Simulation summary

Mg2SiO4 (P-3m1) (+2.4% uniaxial strain along [1-100], other dimensions held) was studied in r2SCAN meta-GGA, where its lowest zone-center optical phonon frequency (negative if imaginary) equals 156.2 cm-1, its relative permittivity εr (electronic contribution, averaged over directions) equals 2.703 and its polarization-averaged long-wavelength refractive index equals 1.644. When unstrained Mg2SiO4 (olivine) is measured, the refractive index is 1.651 (at 589 nm, mean index).